Computed values

GGA-PBE predicts that In2AlP2As (P3m1) (at 0.5 GPa) has a unit-cell edge length a of 4.150 Å, a unit-cell parameter c of 10.15 Å, a ρ of 4.316 g/cc, an average distance from each atom to its closest neighbor of 2.487 Å, a d_min(Al–first shell) of 2.368 Å and a maximum distance from Al to its first-shell neighbors of 2.516 Å.
GGA-PBEsol gives ScInN2 (R-3m) a unit-cell edge length a of 3.248 Å, a unit-cell parameter c of 15.55 Å, a ρ of 6.582 g/cc, an average distance from each atom to its closest neighbor of 2.261 Å, a d_min(In–first shell) of 2.319 Å and a maximum distance from In to its first-shell neighbors of 2.319 Å.
GGA-PBEsol gives In3Ga2AlN6 (P3m1) a unit-cell edge length a of 3.334 Å, a unit-cell parameter c of 16.52 Å, a ρ of 6.214 g/cc, an average distance from each atom to its closest neighbor of 2.003 Å, a d_min(N–first shell) of 1.883 Å and a maximum distance from N to its first-shell neighbors of 2.169 Å.
GGA-PBEsol predicts that hexagonal Co6 Nb1 Ta1 (P-6m2, No. 187) has a unit-cell edge length a of 5.098 Å, a unit-cell parameter c of 4.093 Å, a ρ of 11.31 g/cc, an average distance from each atom to its closest neighbor of 2.448 Å, a d_min(Ta–first shell) of 2.550 Å and a maximum distance from Ta to its first-shell neighbors of 2.568 Å.
r²SCAN gives trigonal La2 Lu2 O9 Y2 (P3m1, No. 156) a unit-cell edge length a of 3.726 Å, a unit-cell parameter c of 17.71 Å, a ρ of 7.404 g/cc, an average distance from each atom to its closest neighbor of 2.300 Å, a d_min(La–first shell) of 2.274 Å and a maximum distance from La to its first-shell neighbors of 2.701 Å.
rev-vdW-DF2 gives a freestanding sheet of Ge2 Mn1 Te4 a unit-cell edge length a of 3.980 Å, an average distance from each atom to its closest neighbor of 2.742 Å and a vertical height h between the lowest and highest atoms of 10.65 Å.
GGA-PBE predicts that MoWRu4Co2 (P-6m2) has a unit-cell edge length a of 2.733 Å, a unit-cell parameter c of 17.00 Å, a ρ of 12.11 g/cc, an average distance from each atom to its closest neighbor of 2.609 Å, a d_min(Co–first shell) of 2.570 Å and a maximum distance from Co to its first-shell neighbors of 2.733 Å.
rev-vdW-DF2 predicts that trigonal Hf1 Te4 W1 (P3m1, No. 156) has a unit-cell edge length a of 3.748 Å, a unit-cell parameter c of 13.69 Å, a ρ of 8.700 g/cc, an average distance from each atom to its closest neighbor of 2.813 Å, a d_min(Te–first shell) of 2.773 Å and a maximum distance from Te to its first-shell neighbors of 2.856 Å.
r²SCAN gives rhombohedral As1 Se3 Tl3 (R3m, No. 160) a unit-cell edge length a of 10.08 Å, a unit-cell parameter c of 7.193 Å, a ρ of 7.282 g/cc and an average distance from each atom to its closest neighbor of 2.733 Å. As measured, it has a = 9.8, c = 7.08 Å and a density of 7.83 g/cm³.
rev-vdW-DF2 gives hexagonal Br8 Ge3 Sn1 (P-6m2, No. 187) (-1.5% biaxial strain in the (0001) plane) a unit-cell edge length a of 3.864 Å, a unit-cell parameter c of 29.64 Å, a ρ of 4.228 g/cc, an average distance from each atom to its closest neighbor of 2.888 Å, a d_min(Sn–first shell) of 2.983 Å and a maximum distance from Sn to its first-shell neighbors of 2.983 Å.
GGA-PBE predicts that orthorhombic As1 Nb1 P1 Ta1 (Imm2, No. 44) (+1% uniaxial strain along [100]) has a unit-cell edge length a of 3.409 Å, a b-axis lattice constant of 3.421 Å, a unit-cell parameter c of 11.56 Å, a ρ of 9.357 g/cc, an average distance from each atom to its closest neighbor of 2.568 Å and a d_min(Ta–first shell) of 2.574 Å.
GGA-PBEsol predicts that L11 CoPt (no spin) has a unit-cell edge length a of 2.659 Å, a unit-cell parameter c of 12.46 Å, a ρ of 16.59 g/cc and an average distance from each atom to its closest neighbor of 2.583 Å. In the lab, CoPt (P4/mmm) shows a density of 15.5 g/cm³.